Calculated properties

According to MACE-MPA-0 (machine-learned potential), CoNiP (space group P4/nmm) has a volume of 10.9 Å³/atom.